Calculated properties

According to r2SCAN, Sr2TiPt4Sn3 [P-4m2] has an E_form of -0.84 eV per atom.